{"compound": "cubic ZrRu3C", "space_group": "Pm-3m, cubic", "method": "phonons alone in r²SCAN, at 300 K", "r2SCAN electron mean free path at 300 K [nm]": 19.7}
{"compound": "PbSn(CN2)2", "space_group": "Pmc21", "method": "r²SCAN+rVV10", "V/N [Å3/atom]": 15}
{"compound": "rhombohedral RbNbO3", "space_group": "R3m, rhombohedral", "method": "r2SCAN meta-GGA", "enthalpy of formation [eV per atom]": -2.7}
{"compound": "YbBeF4", "space_group": "I41/a", "method": "HSE06 hybrid DFT", "calculated VBM–CBM gap [eV]": 3.4}
{"compound": "orthorhombic LaV2B6", "space_group": "Immm, orthorhombic", "method": "r2SCAN meta-GGA", "lowest optic-mode frequency ω_opt,min [1/cm]": 166, "maximum zone-center phonon frequency without the nonanalytic correction [1/cm]": 803, "rms vibrational wavenumber [1/cm]": 518}
{"compound": "SrCu2", "space_group": "Imma", "method": "r2SCAN meta-GGA", "volumetric mass density [g/cm^3]": 5.75, "energy above the lowest-energy combination of other phases [meV/atom]": 72, "E_coh [eV per atom]": 3.19, "DOS at E_F [per eV per atom]": 0.35}
{"compound": "LaPd2Pt", "space_group": "P4/mmm", "method": "r2SCAN meta-GGA", "r2SCAN resistivity of a square wire of width 8 nm at 300 K [uOhm cm]": 18.2}
{"compound": "Rh2O3(III)", "expt.": "band gap = 1.2 eV (III)", "method": "HSE06 hybrid DFT", "calculated minimum vertical gap between the valence and conduction bands [eV]": 2.41}
{"compound": "YGeSb", "space_group": "Cmcm", "method": "r²SCAN+rVV10", "enthalpy of formation [eV per atom]": -0.8}
{"compound": "HP-Bi2O3", "space_group": "P31c, trigonal", "expt.": "Bi2O3 (P21/c): formation enthalpy = -573.9 kJ/mol", "method": "r2SCAN meta-GGA", "enthalpy of formation [eV per atom]": -1.2}
{"compound": "Ge2S3", "space_group": "Cc", "method": "r²SCAN+rVV10", "magnetization M [Bohr magnetons per atom]": 0.0}
{"compound": "orthorhombic TlVO2F2", "space_group": "Ama2, orthorhombic", "method": "HSE06 hybrid DFT", "calculated minimum vertical gap between the valence and conduction bands [eV]": 3.03, "calculated band gap with SOC [eV]": 2.80}
{"compound": "tetragonal Mg2Pt2Al", "space_group": "I4/mmm, tetragonal", "method": "r2SCAN meta-GGA", "V/N [Å3/atom]": 16}
{"compound": "trigonal Mg2Pd3CuBi3", "space_group": "P3m1, trigonal", "method": "r²SCAN+rVV10", "enthalpy of formation [eV per atom]": -0.3}
{"compound": "hexagonal ZrTiSn", "space_group": "P6_3/mmc, hexagonal", "method": "r2SCAN meta-GGA", "magnetization M [Bohr magnetons per atom]": 0.0}
{"compound": "cubic Mg3Ge", "space_group": "Fm-3m, cubic", "system": "wavelength: 250, thickness: 10", "method": "DFT (PBEsol)", "minimum principal-axis plasma energy ħω_p,min [eV]": 7.18, "power reflection coefficient at 250 nm [%]": 87, "plasmonic quality factor −ε_1/ε_2 at 250 nm": 4.87, "L*": 91, "CIE a*": -3, "b* component in CIE L*a*b* color space": -3}